AuCdSb (space group F-43m), holes by HSE06+SOC => largest ratio of power factor to scattering time at 300 K 0.51 ×10¹⁰ W/(m K² s), largest ratio of power factor to scattering time at 600 K 1.9 ×10¹⁰ W/(m K² s), largest ratio of power factor to scattering time at 900 K 3.6 ×10¹⁰ W/(m K² s)
Cu4FeGe2S7 (space group C2) by r2SCAN and PBEsol+U => largest squared electromechanical coupling factor for thickness-shear vibration 0.0 %, maximum clamped-film piezoelectric constant e31,f 0.05 C/m2, maximum thin-film energy harvesting figure of merit 0.02 GPa
Sr9Cu2Zn4O14 (space group C2/m), at 300 K by r²SCAN => wavenumber below which vibrational modes carry 50% of the heat current 52 cm-1, wavenumber below which vibrational modes carry 90% of the heat current 134 cm-1
BeB2C2 (space group Pmmn) by r²SCAN => highest lattice vibrational frequency 1349 cm-1, frequency of the highest longitudinal optical (LO) mode at the Γ point 1349 cm-1, average phonon wavenumber 733 cm-1, Debye temperature ΘD based on the mean phonon frequency ⟨ω⟩ 1406 K, largest gap in the vibrational density of states (VDOS) 0 cm-1, zero-point vibrational energy 136.3 meV per atom